* La9Cu2S8 (space group R-3m): r²SCAN net magnetic moment μ 0.00 μB/atom